{"compound": "trigonal MgCl2(0001) on an orthorhombic PbBr2(100) substrate, coincidence cell 2", "method": "r2SCAN+rVV10", "work of separation [J/m²]": 0.119, "shortest distance across [Å]": 3.47, "interface dipole [eV]": 0.0209}
{"compound": "cubic TiW(100) [bcc (100)] on a cubic CdF2(111) substrate, coincidence cell 2", "method": "r2SCAN+rVV10", "remark": "this method failed a lab check: work of separation", "work of separation [J/m²]": 1.86}
{"compound": "β-TeO3(01-12) on a rhombohedral Ga2O3(10-11) substrate, coincidence cell 4", "method": "r2SCAN+rVV10", "work of separation [J/m²]": 2.34, "shortest distance across [Å]": 1.80, "interface dipole [eV]": 0.632}
{"compound": "tetragonal ZrO2(100) on a tetragonal GeO2(110) substrate, coincidence cell 2", "method": "r2SCAN+rVV10", "work of separation [J/m²]": 1.50, "shortest distance across [Å]": 1.81, "interface dipole [eV]": -2.83}
{"compound": "zinc-blende ZnTe(100) on a tetragonal Cu2CdSiTe4(001) substrate", "method": "r2SCAN+rVV10", "work of separation [J/m²]": 0.905, "shortest distance across [Å]": 2.55, "interface dipole [eV]": 0.676}
{"compound": "P63/mmc MoS2(0001) on P-4m2 AlInP2(112) [zincblende (110)]", "method": "r2SCAN+rVV10", "work of separation [J/m²]": 0.266, "shortest distance across [Å]": 3.28, "interface dipole [eV]": 0.0562}
{"compound": "rock-salt LiH(100) on a tetragonal PbTiO3(100) substrate", "method": "r2SCAN+rVV10", "work of separation [J/m²]": 1.47, "shortest distance across [Å]": 1.96, "interface dipole [eV]": -0.230}
{"compound": "cubic RbF(100) on a rhombohedral BaTiO3(11-20) substrate, coincidence cell 2", "method": "r2SCAN+rVV10", "work of separation [J/m²]": 0.399, "shortest distance across [Å]": 2.63, "interface dipole [eV]": -1.84}
{"compound": "cubic Li2S(110) on a monoclinic LaVO4(010) substrate, coincidence cell 2", "method": "r2SCAN+rVV10", "work of separation [J/m²]": 0.654, "shortest distance across [Å]": 1.96, "interface dipole [eV]": 0.311}
{"compound": "TaN(10-11) [P-62m] on a cubic Li2Te(111) substrate", "method": "r2SCAN+rVV10", "remark": "this method failed a lab check: work of separation", "work of separation [J/m²]": 0.906}
{"compound": "bcc W(100) on a cubic TaC(100) substrate", "method": "r2SCAN+rVV10", "work of separation [J/m²]": 6.51, "shortest distance across [Å]": 2.08, "contact potential [eV]": 0.588}
{"compound": "fcc Cu(100) on a monoclinic Pd7Se2(001) substrate", "method": "r2SCAN+rVV10", "work of separation [J/m²]": 2.91, "shortest distance across [Å]": 2.47, "contact potential [eV]": -0.309}